First-principles data

[scalar-relativistic r²SCAN] Br–Bi pair (neutral atoms, isolated), energetically lowest electronic state obtained: highest occupied orbital energy (0.35 Å apart) = -4.23 eV, highest occupied orbital energy (0.4 Å apart) = -2.54 eV, highest occupied orbital energy (0.45 Å apart) = -2.69 eV, highest occupied orbital energy (0.5 Å apart) = -3.19 eV, highest occupied orbital energy (0.6 Å apart) = -3.31 eV, highest occupied orbital energy (0.7 Å apart) = -3.11 eV
[HSE06 on r²SCAN+rVV10 geometries] slab model of the monoclinic Hf₀.₅Zr₀.₅O₂ (111) surface (P21/c, free-standing, 2 cation layers), alternating Hf/Zr planes, optimized in-plane lattice constants, areas from the as-cut cell, no adsorbates (remark: not checked against measurements; the film left that phase as it relaxed, and what it became depends on the search; the k-mesh can miss a band edge): ionisation energy (mean of both faces) = 8.49 eV, electron affinity (mean of both faces) = 2.69 eV, calculated band gap (counting any surface states) = 5.8 eV
[rev-vdW-DF2//r²SCAN+rVV10] fluorinated (101̄0)-oriented wurtzite ZnO, fluorine areal density 11.9×10¹⁴ cm⁻², ligand transfer F* + Zn(C2H5)2 → C2H5* + ZnF(C2H5), which hands C2H5 to a top Zn atom (originally bonded to 4 F and 1 O), 1.34 nm² supercell (remark: r2SCAN+rVV10 missed its lab check on barriers; other bonds change too; the saddle may be that of another motion; the surface is metastable, as it has a lower form): transition-state energy (relative to the separated reactants) = -0.29 eV, reverse barrier (from an intermediate) = 0.14 eV
[r²SCAN+rVV10] slab model of the monoclinic HfO₂ (111) surface (P21/c, free-standing, 8 cation layers), 4 O replaced by 2 F apiece on each surface per 49 Å² cell (remark: not checked against measurements): change from the bulk in the spacing between cation layers 1 and 2 (counted from the surface, mean of both faces) = 2.8 %, change from the bulk in the spacing between cation layers 2 and 3 (counted from the surface, mean of both faces) = 0.0 %, change from the bulk in the spacing between cation layers 3 and 4 (counted from the surface, mean of both faces) = 0.0 %, change from the bulk in the spacing between cation layers 4 and 5 (counted from the surface, mean of both faces) = 0.0 %
[ωB97M-V//ωB97X-D3(BJ)] gas-phase ligand exchange between SiCl₄ and AlI₃ to form SiCl₃I and AlClI₂: Eckart tunneling factor at the highest transition state (100 °C) = 1, Eckart tunneling factor at the highest transition state (200 °C) = 1, Eckart tunneling factor at the highest transition state (300 °C) = 1, Eckart tunneling factor at the highest transition state (400 °C) = 1
[transition-state theory on RPBE//r²SCAN+rVV10] Si(001)-(2×1):Cl with a single Ge atom directly beneath the reaction site, reaction H(g) + Cl* → HCl(g) (abstraction by a radical) at a surface Si atom, 2.36 nm² supercell (remark: r2SCAN+rVV10 missed its lab check on barriers): log10 of the rate of crossing the barrier in s⁻¹ (from the gas at 1 Torr, per free site, 400 °C) = 3.9, log10 of the rate of crossing the barrier in s⁻¹ (from the gas at 1 Torr, per free site, 600 °C) = 4.4, log10 of the rate of crossing the barrier in s⁻¹ (from the gas at 1 Torr, per free site, 800 °C) = 4.7, log10 of the rate of crossing the barrier in s⁻¹ (from the gas at 1 Torr, per free site, 1000 °C) = 4.9
[transition-state theory on rev-vdW-DF2 on r²SCAN+rVV10 geometries] amorphous Si3N4, one H2 molecule (remark: not checked against measurements; a learned potential made the glass; for the intact gas, which may also react with the glass; uncertain by an order of magnitude or more; a real film may be far more permeable; in some cells the gas reacts beyond the saddle): log10 of the permeability in mol/(m s Pa) (dilute gas, 25 °C, median over 5 cells) = -62.7, log10 of the permeability in mol/(m s Pa) (dilute gas, 200 °C, median over 5 cells) = -44.5, log10 of the permeability in mol/(m s Pa) (dilute gas, 400 °C, median over 5 cells) = -35.3, log10 of the permeability in mol/(m s Pa) (dilute gas, 900 °C, median over 5 cells) = -26.0
[r2SCAN] amorphous indium gallium zinc oxide with an atomic ratio of In:Ga:Zn = 2:1:1, In atom (with a share of the trapped electrons; neighbours O at 2.16, 2.18, 2.22 and 2.26 Å; nearest metal In at 2.80 Å; 3.87 Å from the defect) at interstitial H (charge -1; as a hydroxyl; nearest metals In at 2.6 Å, In at 2.7 Å, Zn at 2.8 Å, Ga at 2.8 Å and Zn at 3.2 Å) (remark: not checked against measurements; a learned potential made the glass; it may ionize in a larger cell; metals trap two of the electrons, and in HSE06 such forms are almost never as stable as charge +1; without the cell's charged background, about 0.2 eV higher per unit of positive charge; with the core hole its sign may differ): initial-state In 1s binding-energy shift (relative to its element's mean in the defect-free film) = -0.07 eV, initial-state In 1s binding-energy shift (relative to the same atom without the defect) = -0.17 eV
[transition-state theory on r²SCAN+rVV10] bare W(110), reaction HfCp(NMe2)3 → Hf(C5H5)(NMe2)2* + NMe2* (HfCp(NMe2)3 = (cyclopentadienyl)tris(dimethylamido)hafnium) at a full inhibitor layer of trimethylamine (bound by NMe3 → C3H8N* + ½ H2; 3.4 per nm²), 1.48 nm² cell, gas at 10 Pa (remark: not checked against measurements; from a constrained structure, not a true saddle; the final products' energy is unknown; with estimated vibrations): log10 of the net rate per site in s⁻¹, ignoring competing reactions (150 °C) = -45.0, log10 of the net rate per site in s⁻¹, ignoring competing reactions (250 °C) = -37.8, log10 of the net rate per site in s⁻¹, ignoring competing reactions (350 °C) = -32.8
[ωB97X-D3(BJ)] gaseous Ir(C4H6)⁻, singlet, anion of: (butadiene)iridium: zero-point energy = 2.308 eV
[HSE06 ΔSCF on r²SCAN+rVV10 geometries] amorphous Al₂O₃ surface with OH at an areal density of 7.2 nm⁻², C atom (in CH3; bonded to 3 H, and to Al of the surface) of reacted AlMe3 (split into C2H6Al (on O) and CH3 (on Al)), coverage = 0.90/nm2 (remark: its lab check passed, but had no case like this; one small patch, and a learned potential made the glass; the surface is metastable, as it has a lower form; other products may be lower): core-level C 1s binding energy (from the vacuum level of the adsorbate-free surface, calibrated to one measured line) = 287.69 eV
[PBEsol on r²SCAN geometries] MoN [Pnma], Ru migration by the vacancy mechanism, on Mo's site, paired with a vacancy of Mo, axes b < c < a (remark: the same calculation in r2SCAN missed its lab check; the perfect host can distort, which makes this less sure; a lower path may be missing): activation energy of diffusion at a fixed vacancy concentration = 2.88 eV
[scalar-relativistic CCSD(T)] an isolated pair of neutral Si and Cr atoms, lowest electronic state found, relative to the separate atoms (remark: not checked against measurements): interaction energy (0.45 Å apart) = 956.8 eV, interaction energy (0.5 Å apart) = 710.6 eV, interaction energy (0.6 Å apart) = 420.6 eV, interaction energy (0.8 Å apart) = 170.2 eV, interaction energy (0.9 Å apart) = 104.1 eV, interaction energy (1 Å apart) = 63.81 eV
[r²SCAN+rVV10] a 5-atom Ta cluster on monolayer 1T-HfS2, lowest form found, unreacted with the surface (remark: this method missed its lab check; a much lower form may have been missed; rests on an intact structure that is metastable against reacting with the surface; the program warned about an electronic state): energy to split into adsorbed clusters of 3 and 2 atoms = 3.81 eV
[r²SCAN with semicore states] amorphous In-Zn oxide (In:Zn = 1:3), O atom (bonded to 2 In and 2 Zn at 1.98 to 2.30 Å), defect-free, quenched sample 3 (remark: such values missed their lab check; a learned potential made the glass): quadrupole coupling C_Q of ¹⁷O = -2.73 MHz
[r²SCAN+rVV10] Pca2₁ ZrO₂ with 3.12% Y on cation sites and 1.56% F on anion sites, stress-free, one Zr₃₁YO₆₃F SQS, homogeneous ferroelectric reversal, oxygen shifting across the cation planes via the Pbcm phase: mean travel of the anions relative to the cations = 0.702 Å, effective charge of an anion over its travel = -1.99 e
[ωB97M-V//r²SCAN+rVV10] H-covered (0001) face of 4H-SiC, reaction CH4(g) + H* → CH3* + H2(g) (exchange with a surface group; the two bonds swap partners) at a surface Si atom, 0.98 nm² supercell (remark: not checked against measurements): adsorption energy before reaction (negative if bound) = -0.11 eV, reaction energy (from the separated reactants to the separated products) = 0.13 eV, reaction energy (from the separated reactants to the adsorbed products, before desorption) = 0.09 eV, desorption energy of the gaseous product = 0.04 eV
[ωB97M-V/SMD//B3LYP-D4 with no outer waters] aqueous [Sc(H2O)7]³⁺, capped octahedral, singlet: HOMO energy = -12.753 eV, LUMO energy (may be a diffuse state) = 0.235 eV, continuum solvation energy = -1905.3 kJ/mol, dipole moment (about the center of mass) = 4.63 D
[r²SCAN+rVV10//rev-vdW-DF2] the reaction Al(N(CH3)2)2(acac)* → Al(N(CH3)2)2* + acac* on Al/Rh-terminated RhAl(110), acac: acetylacetonate (remark: the same calculation in rev-vdW-DF2 missed its lab check; the saddle has no imaginary mode on a rigid slab; the barrier may be too low, as DFT didn't follow the whole path; a much lower path may exist): activation barrier from the adsorbed reactant = 1.44 eV, energy of the transition state relative to the gas-phase reactant = -1.25 eV
[harmonic transition-state theory on RPBE//rev-vdW-DF2] formation of NH₂NH* and HCl* from N₂H₄* and Cl* on the (001) facet of β-Mo₂N terminated by both molybdenum and nitrogen (remark: a lower minimum lies just before the saddle; no saddle, and the path may rise further): log10 of the forward rate constant in s⁻¹ (200 °C, per site at unit coverages) = 0.7, log10 of the forward rate constant in s⁻¹ (300 °C, per site at unit coverages) = 3.1, log10 of the forward rate constant in s⁻¹ (400 °C, per site at unit coverages) = 4.8
[scalar-relativistic r²SCAN] Zn–Lu pair (neutral atoms, isolated), lowest electronic state found, interaction energy divided by the bare nuclear Coulomb repulsion (remark: not checked against measurements): screening function (0.35 Å apart) = 0.0863, screening function (0.4 Å apart) = 0.0663, screening function (0.45 Å apart) = 0.0519, screening function (0.5 Å apart) = 0.0413, screening function (0.6 Å apart) = 0.0266, screening function (0.7 Å apart) = 0.0169
[rev-vdW-DF2] CH₃CH₂CH₂(ads) → CH₃CH₂CH(ads) + H(ads) on the Ru(101̄1) surface (remark: not checked against measurements): reaction energy (each species adsorbed separately) = -0.48 eV
[scalar-relativistic r²SCAN] Zn–Rh pair (neutral atoms, isolated), energetically lowest electronic state obtained: energy of the next electron configuration found above the lowest (0.35 Å apart) = 0.06 eV, energy of the next electron configuration found above the lowest (0.45 Å apart) = 0.07 eV, energy of the next electron configuration found above the lowest (1.5 Å apart) = 0.90 eV, energy of the next electron configuration found above the lowest (1.6 Å apart) = 0.36 eV, energy of the next electron configuration found above the lowest (1.8 Å apart) = 0.20 eV, energy of the next electron configuration found above the lowest (2 Å apart) = 0.37 eV
[LAK + Boltzmann transport with a constant mean free path] CaPdPb [P-62m], r2SCAN structure (remark: not checked against measurements): transverse orbital magnetoresistance Δρ/ρ (averaged over three axes, with field times mean free path at 100 T nm) = 1.6 %, transverse orbital magnetoresistance Δρ/ρ (averaged over three axes, with field times mean free path at 1000 T nm) = 30 %, longitudinal orbital magnetoresistance Δρ/ρ (averaged over three axes, with field times mean free path at 100 T nm) = 0.72 %, longitudinal orbital magnetoresistance Δρ/ρ (averaged over three axes, with field times mean free path at 1000 T nm) = 10 %
[HSE06 on r²SCAN+rVV10 geometries] tetragonal (P42/nmc) ZrO2 with N on 3.12% of the anion sites and compensating vacancies on 1.56% of the O sites, clamped to the polar phase's (001) plane at 0% biaxial strain, in its own lowest orientation, Zr32O61N2 cell (remark: not checked against measurements): calculated band gap (counting any defect levels) = 4.9 eV
[LDA + Kubo-Greenwood on PBEsol geometries] Pd₂Si in amorphous form, prepared by melt quenching, static atoms (remark: the same calculation in r2SCAN missed its lab check on glasses; a learned potential made the glass): residual resistivity = 156 μΩ cm
[harmonic transition-state theory on r²SCAN+rVV10//rev-vdW-DF2] the reaction Ir(acac)* + H* → Ir* + Hacac* on Ir(111), Hacac: acetylacetone (enol), acac: acetylacetonate (remark: the same calculation in rev-vdW-DF2 missed its lab check on barriers; only an estimate, as no saddle converged): log10 of the forward rate constant in s⁻¹ (200 °C, per site at unit coverages) = -4.7, log10 of the forward rate constant in s⁻¹ (300 °C, per site at unit coverages) = -1.5, log10 of the forward rate constant in s⁻¹ (400 °C, per site at unit coverages) = 0.9, log10 of the backward rate constant in s⁻¹ (300 °C, per site at unit coverages) = 6.0
[r2SCAN] GaN [P63mc], basal 90° Shockley partial, Burgers vector 1/3⟨1-100⟩, line along ⟨11-20⟩, glide plane (0001), lowest core structure found, dipole array with cores 15 Å apart (remark: not checked against measurements): smallest bond angle (at the Ga core) = 65 degrees, largest bond angle (at the Ga core) = 144 degrees, lowest change in an atom's Voronoi volume from the bulk (at the Ga core) = -3.7 %, highest change in an atom's Voronoi volume from the bulk (at the Ga core) = 20.4 %
[ωB97X-D3(BJ)] gaseous SnCl3(OEt)⁺, doublet, cation of: trichloro(ethoxo)tin (remark: the ion is at best metastable): highest Hirshfeld spin population on one Cl atom = 0.01, Hirshfeld spin population on the ethoxo ligand = 0.98
[rev-vdW-DF2//r²SCAN+rVV10] methylated amorphous SiO₂ as a model for SiOCH, with 2.8 Si–CH₃ nm⁻² and 1.4 OH nm⁻², NH3 adsorbed on a full inhibitor layer of acetic acid (bound by AcOH + OH* → C2H3O2* + H2O; 0.7 per nm²), surface cell area 1.45 nm² (remark: r2SCAN+rVV10 missed its lab check on layers' densities and losses; one patch of a glass that a learned potential made; the slab may have a lower form): molecular adsorption energy (negative if bound) = -0.34 eV
[HSE06] interstitial Si inside the layer in free-standing monolayer 2H-MoS2 (remark: the same atoms are lower as another defect; not checked against measurements): formation energy when neutral (from diamond-structure Si) = 4.21 eV
[B2GP-PLYP-D3(BJ)//ωB97X-D3(BJ)] gaseous 2-C5F8, name: octafluoro-2-pentyne: vertical ionization energy = 12.56 eV, adiabatic ionization energy = 11.77 eV, adiabatic electron affinity = 1.00 eV